Compound, System, Method, Remark, Result
reaction Mo(CH2CHCH2)Cp(CO)2* + H* → Mo(CH2CHCH2)(CO)2* + CpH* on Mo(321), -, RPBE//rev-vdW-DF2, "an adsorbate's ring lies on the surface, and has nearly left its metal; the barrier may be far too high, as the path may not begin at the reactant's lowest pose; only an estimate, as no saddle converged", activation barrier from the separately adsorbed reactants 1.24 eV
the reactant complex of the gas-phase ligand exchange PtH(CH3)(cod) + AlH3 → PtH2(cod) + AlH2(CH3), "singlet; cod: 1,5-cyclooctadiene", PW6B95-D3(BJ)//ωB97X-D3(BJ), not checked against measurements, enthalpy at 298 K relative to the separated reactants -107.1 kJ/mol